{"formula": "amorphous oxide with a metal composition of In:Ga:Zn = 3:1:1", "case": "In atom (bonded to 5 O; 3.37 Å from the defect) at an O vacancy (charge +2; the missing O was bonded to 3 In and 1 Zn; nearest metals In at 2.5 Å, In at 2.6 Å, Zn at 2.7 Å, In at 2.9 Å and In at 3.4 Å)", "xc": "HSE06 on r²SCAN geometries", "remark": "such values missed their lab check, which had only other elements; a learned potential made the glass", "quadrupole coupling C_Q of ¹¹⁵In [MHz]": -243}
{"formula": "hydroxylated (101) face of α-cristobalite SiO2 with 4.9 OH nm⁻² present as single silanols", "case": "band of the O-H stretch of OH bonded to Hf (the 3rd highest in wavenumber of 3 such; one mode per cell) at the reacting site after the step O-HfCl(OH)2* + H2O → O-Hf(OH)3* + HCl (earlier: HfCl4 binds at O-H and loses Cl as HCl, then H2O replaces the grafted group's Cl with OH, releasing HCl (twice)), computational cell 1.6 nm² in area", "xc": "rev-vdW-DF2", "remark": "such values missed their lab check in r2SCAN+rVV10; the product may have lower forms", "harmonic wavenumber [cm-1]": 3683}
{"formula": "Br-terminated Si(100)-(2×1) (one Br per dimer atom)", "case": "one impact of a neutral 25 eV Ne atom, normal-incidence trajectory, lateral offset 0.93 Å from Br (2.1 Å above top) and 0.70 Å from Si (at top), T = 0 K, depths from the top host atom (positive into the slab)", "xc": "r²SCAN molecular dynamics", "remark": "one trajectory, not a mean", "kinetic energy of the slab (at 25.3 fs) [eV]": 6.48, "kinetic energy of the slab (at 30.5 fs) [eV]": 6.67, "kinetic energy of the slab (at 68.4 fs) [eV]": 13.29, "kinetic energy of the slab (at 113.5 fs) [eV]": 8.98, "kinetic energy of the slab (at 165.4 fs) [eV]": 6.07, "kinetic energy of the slab (at 208.8 fs) [eV]": 5.94}
{"formula": "indium zinc oxide (amorphous, 1 In per 3 Zn)", "case": "O atom (bonded to 2 In and 2 Zn; 2.68 Å from the defect) at an O vacancy holding one H (charge +1; as H on metal; the missing O was bonded to 1 In and 3 Zn; nearest metals Zn at 1.8 Å, In at 2.1 Å, Zn at 2.5 Å, Zn at 2.6 Å and Zn at 2.9 Å)", "xc": "r²SCAN", "remark": "not checked against measurements; a learned potential made the glass; without the cell's charged background, about 0.2 eV higher per unit of positive charge; with the core hole its sign may differ", "initial-state O 1s binding-energy shift (relative to its element's mean in the defect-free film) [eV]": 0.13, "initial-state O 1s binding-energy shift (relative to the same atom without the defect) [eV]": 0.28}
{"formula": "SiH3N(CH3)2(ads) → N(CH3)2(ads) + SiH3(ads) on Si-terminated TiSi2(111) (C54 phase) precovered with 10.3×10¹⁴ Cl atoms/cm²", "case": "slab area 1.36 × 10⁻¹⁴ cm² per cell", "xc": "rev-vdW-DF2", "remark": "this method missed its lab check on clean surfaces' barriers; the surface itself rearranges; the layer rearranges into a lower form than its reference; it may split as it lands; the layer has a lower arrangement that the search missed; the barrier may be too high, as the path starts above the reactants' lowest state; counts from the reactant's rearranged layer; the top may be too high, as its layer is in a higher form than the reactant's; may include a further rebuilding of the surface; DFT didn't follow the whole path", "activation barrier from the adsorbed reactant [eV]": 2.72}
{"formula": "interstitial O defect in the near-interface region of an amorphous Al2O3/bixbyite In2O3(001) stack", "case": "0.0 Å into the amorphous Al2O3 from interface 2, bonded to 1 Al + 1 In + 1 O at charge +2, bonded to 4 In at charge -2, Fermi level at the VBM of bixbyite In2O3, against O2 molecules", "xc": "r²SCAN", "remark": "one site in one model; the defect moves or rebonds away from this site; its depth differs with its charge; not checked against measurements", "formation energy (charge -1) [eV]": 3.22, "formation energy (charge -2) [eV]": 4.80}
{"formula": "m-ZrO2 (001) slab in vacuum (P21/c, 6 cation layers)", "case": "(2×1) slab cell, clean, 1 Mg-for-Zr substitution and 1 V_O per 54 Å² surface unit cell, dopants at the slab centre", "xc": "r²SCAN+rVV10", "remark": "not checked against measurements; the doped film is only metastable", "mean effective coordination number of Mg": 4.9, "mean bond length of Mg [Å]": 2.041, "mean Bader charge of Mg [e]": 1.69, "shortest distance from Mg to O vacancy [Å]": 2.30, "mean change in the bond vectors far from the dopants [Å]": 0.13}
{"formula": "amorphous In-Ga-Zn oxide (In:Ga:Zn = 1:2:1)", "case": "O atom (bonded to 1 In and 2 Ga; 3.85 Å from the defect) at an O vacancy holding two H (charge 0; as two H on metals; the missing O was bonded to 1 In, 1 Ga and 1 Zn; nearest metals Zn at 1.8 Å, Ga at 2.1 Å, In at 2.6 Å, Ga at 3.1 Å and Ga at 3.2 Å)", "xc": "r²SCAN", "remark": "such values missed their lab check; a learned potential made the glass", "quadrupole coupling C_Q of ¹⁷O [MHz]": 5.72, "field-gradient asymmetry η": 0.15}